Simulation summary

| compound | space group | functional | remark | result |
|---|---|---|---|---|
| hexagonal AlN3Zr4 | P63/mmc | r²SCAN | - | density ρ 6.34 g/cm3; signed distance to the hull of all other phases (positive above) 22 meV/atom; cohesive energy Ec 6.67 eV/atom; total DOS at the Fermi energy 0.24 per eV per atom |
| hexagonal Bi3OTe3(11-21) surface | P63/m | r2SCAN+rVV10 | perhaps lowered by a distortion | surface energy per unit area 0.35 J m-2 |
| trigonal PtSSe | P3m1 | HSE06 | - | calculated minimum direct band gap 1.23 eV |
| tetragonal BeHgS2 | I-42d | r2SCAN+rVV10 | - | density ρ 5.99 g/cm3; signed distance to the hull of all other phases (positive above) 41 meV/atom; cohesive energy Ec 3.39 eV/atom |